Calculated properties

fluorinated rutile SnO2(110) (9.3 F/nm²), reaction Sn(OCH3)4* → Sn vacancy + Sn(OCH3)4(g) at a top Sn atom (originally bonded to 5 O and 1 F), A = 1.29 nm² per surface cell by HSE06-D3(BJ)//r²SCAN+rVV10 (remark: not checked against measurements; a state may be metastable; sensitive to the slab's thickness) => desorption energy (E_des) of the etch product 3.57 eV
MgF2(110) surface, reaction Mg(en)* + 2 F* → Mg vacancy + MgF2(en)(g) (en = ethylenediamine) at a top Mg atom (originally bonded to 5 F), A = 1.58 nm² per surface cell by r²SCAN+rVV10 (remark: not checked against measurements) => desorption energy (E_des) of the etch product 6.71 eV